DFT (LDA) gives Rb2LiIrCl6 [#87] (remark: doubtful: it includes the strain energy of another functional's geometry) a formation energy of -1.6 eV per atom.